{"compound": "gold gallium selenide AuGaSe2", "space_group": "P42/m", "system": "V(Se) (q = 0), 32-atom cell, from the pure elements", "method": "DFT-r2SCAN", "E_f [eV]": 1.73}
{"compound": "Zn4SeTe3", "space_group": "P-43m", "system": "Zn(i) (q = 0), 32-atom cell, from the pure elements", "method": "PET-MAD-S 1.6 (machine-learned potential)", "E_f [eV]": 1.92}
{"compound": "TiSi7C8", "space_group": "Cm", "system": "V(C) (q = 0) (site 4 of 8), 32-atom cell, from the pure elements", "method": "DFT-PBEsol", "E_f [eV]": 3.65}
{"compound": "Hf3Co intermetallic", "space_group": "Cmcm", "system": "V(Hf) (q = 0) (14-fold site), 24-atom cell, Co-rich", "method": "r2SCAN+rVV10", "E_f [eV]": 2.90}
{"compound": "Ni3Sn7", "space_group": "Im-3m", "system": "neutral Sn vacancy (7-fold site), 40-atom cell, Sn-rich", "method": "rev-vdW-DF2", "remark": "doubtful: it includes the strain energy of another functional's geometry", "E_f [eV]": -0.79}
{"compound": "Au2Sn3 intermetallic", "space_group": "P63/mmc", "system": "V(Sn) (q = 0) (4-fold site), 40-atom cell, Sn-rich", "method": "DFT-r2SCAN", "remark": "doubtful", "E_f [eV]": 0.34}
{"compound": "tin germanide SnGe7", "space_group": "P-4m2", "system": "V(Ge) (q = 0) (site 4 of 4), 32-atom cell, Sn-rich", "method": "SCAN+rVV10", "remark": "doubtful: it includes the strain energy of another functional's geometry", "E_f [eV]": 2.81}
{"compound": "scandium indium gallium nitride Sc2In3Ga3N8", "space_group": "Cm", "system": "V(N) (q = 0) (site 6 of 8), 32-atom cell, from the pure elements", "method": "AM05", "remark": "doubtful: it includes the strain energy of another functional's geometry", "E_f [eV]": 2.30}
{"compound": "Ga2SSe2", "space_group": "Cm", "system": "H(i) (q = 0), 30-atom cell, from the pure elements", "method": "DFT-r2SCAN", "E_f [eV]": 1.40}
{"compound": "CaIrGaAl", "space_group": "R3m", "system": "neutral Ga vacancy, 52-atom cell, from the pure elements", "method": "DFT-PBEsol", "E_f [eV]": 1.80}
{"compound": "Ga5Al2Sb7", "space_group": "R3m", "system": "neutral Al-on-Sb antisite (site 6 of 7), 42-atom cell, from the pure elements", "method": "DFT-PBEsol", "remark": "doubtful: it relaxed to a cell whose proportions differ from the given one's by over 8%", "E_f [eV]": 1.59}
{"compound": "CdCoC2O6", "space_group": "R-3", "system": "F(i) (q = 0), 40-atom cell, from the pure elements", "method": "DFT-PBEsol", "E_f [eV]": -0.81}